* ScLaBr<sub>4</sub>Cl<sub>2</sub> in #6, uniaxial [001] strain of -0.75%: r2SCAN meta-GGA (remark: doubtful: the cell may not be fully relaxed) hole mass (harmonic mean over directions) 2.224 m_e, energy relative to the unstrained cell 0.714 meV/atom, uniaxial stress, positive in tension -0.101 GPa
* AlBaGe in #187: DFT (PBEsol) density of states within about 0.2 eV of the Fermi level 0.565 states/eV per atom, mean Fermi velocity 4.356 10⁵ m/s, shear modulus (Hill average) 36.16 GPa, Young's modulus (Hill average) 86.52 GPa, elastic constant C11 108.6 GPa, elastic constant C12 30.50 GPa
* BaTiO3 in Amm2: MACE-MPA-0 (machine-learned potential) energy relative to the R3m structure 0.92 meV/atom
* zincblende GaN in #216, uniaxial [001] strain of +0.75%: DFT (PBE) lowest optical phonon at the zone centre (negative if imaginary) 510.5 cm⁻¹, mean electronic relative permittivity 6.155, long-wavelength refractive index (mean over directions) 2.481 [experimental value: unstrained GaN (sphalerite, F-43m): refractive index = 2.3 (298 K, average between LO phonon and gap (n infinity)); unstrained GaN (zinc blende, F-43m): electronic permittivity = 5.35 (single crystal, 300 K)]
* RhPtO4 in Pmmm: SevenNet-0 (machine-learned potential) (remark: without LO-TO splitting) top optical phonon 692 cm⁻¹
* Ge2BiGaTe5 in P3m1, P3m1 order with 10% unlike pairs: DFT-LDA computed band gap 0.00 eV
* BaSrZr2O6 in Fm-3m, on the lattice of BaSrTi2O6: DFT (PBE) mean electron mass 0.45 electron masses
* CsCNS in #62, biaxial ε<sub>∥</sub> = +0.5%, (001) plane: DFT (PBEsol) (remark: doubtful) hole mass (harmonic mean over directions) 5.105 m_e
* AgH<sub>4</sub>InO<sub>4</sub> in #10: PBE+D3(BJ) density 4.742 g/cm³, mean distance to the nearest neighbour 1.240 Å, lattice constant a 4.568 Å, lattice constant b 3.455 Å, lattice constant c 6.449 Å, β of the conventional cell 90.39 °
* Nb<sub>2</sub>AgNaO<sub>6</sub> in #146: AM05 mean electron mass 0.97 electron masses
* Au6AsPO8 in P23: DFT (PBEsol) volume 14.0 Å³ per atom
* HfGe<sub>2</sub>Si<sub>3</sub>N<sub>8</sub> in #5, biaxial ε<sub>∥</sub> = -3%, (001) plane: DFT (PBEsol) (remark: doubtful) hole mass (harmonic mean over directions) 1.380 m_e
* RhCoPt2 in C2/m: r2SCAN meta-GGA density of states within about 0.2 eV of the Fermi level 0.923 states/eV per atom, mean Fermi velocity 3.951 10⁵ m/s, spin polarisation near the Fermi level -33.17 %, largest spin moment on one atom 2.226 μB
* WC-type NbN: DFT (PBEsol) energy of formation -1.36 eV per atom [experimental value: NbN (phase not stated): formation enthalpy = -59 kcal/mol, or -1.28 eV/atom (298 K)]
* Pb3CdTe4 in P4/mmm: r2SCAN meta-GGA energy relative to the Imma order 6.065 meV/atom
* AlGa<sub>3</sub>O<sub>6</sub> in #8: MACE-MPA-0 (machine-learned potential) energy of formation -2.29 eV per atom